First-principles data

- rhombohedral Mg₂MoInO₆ (No. 146), (0001) in-plane biaxial strain of +2%, no out-of-plane cell relaxation: LDA net spin moment 0.10 μB/atom
- tetragonal Mn₂NiZn₃ (No. 123): PBEsol+SOC net spin moment 0.94 μB/atom
- monoclinic MnIn₂S₂Se₂ (No. 5), parallel spins: LDA+U net spin moment 0.71 μB/atom
- monoclinic NiPS₃ (No. 12): LDA net spin moment 0.00 μB/atom